Simulation summary

According to LDA, a sheet of rhombohedral Ga2 S1 Se1 (R3m, No. 160) (number of layers: 2) (remark: doubtful) has an E<sub>vac</sub> − E<sub>CBM</sub> of 4.48 eV.

According to r2SCAN, the (010) surface plane of monoclinic cadmium tin oxide CdSnO<sub>3</sub> (P2<sub>1</sub>/m, No. 11) (d<sub>slab</sub> = 9.8 Å) has an E<sub>vac</sub> − E<sub>CBM</sub> of 4.95 eV.

According to HISS, the (010) surface plane of orthorhombic magnesium cadmium zinc telluride MgCdZnTe<sub>3</sub> (Imm2, No. 44) (d<sub>slab</sub> = 4.5 Å) has an E<sub>vac</sub> − E<sub>CBM</sub> of 3.02 eV.

At the r2SCAN level, the (10-10) surface plane of trigonal potassium rhodium selenide KRhSe<sub>2</sub> (P-3m1, No. 164) (d<sub>slab</sub> = 6.6 Å) shows an E<sub>vac</sub> − E<sub>CBM</sub> of 4.15 eV.

At the r2SCAN+D3(BJ) level, the (100) surface plane of tetragonal magnesium zinc sulfide Mg<sub>2</sub>Zn<sub>3</sub>S<sub>5</sub> (I-4m2, No. 119) (d<sub>slab</sub> = 7.7 Å) shows an E<sub>vac</sub> − E<sub>CBM</sub> of 3.19 eV.

According to HSE06, the (010) surface plane of orthorhombic scandium indium aluminum nitride Sc<sub>2</sub>InAl<sub>2</sub>N<sub>5</sub> (Imm2, No. 44) (d<sub>slab</sub> = 6.6 Å) has an E<sub>vac</sub> − E<sub>CBM</sub> of 1.94 eV.

According to PBEsol, the (100) surface plane of orthorhombic mercury zinc telluride Hg<sub>3</sub>Zn<sub>2</sub>Te<sub>5</sub> (Imm2, No. 44) (d<sub>slab</sub> = 8.9 Å) has an E<sub>vac</sub> − E<sub>CBM</sub> of 4.02 eV.

According to HSE06, a (100) film of indium phosphide InP (thickness ≈ 14 Å, As substituted for the outermost P) has an E<sub>vac</sub> − E<sub>CBM</sub> of 3.76 eV.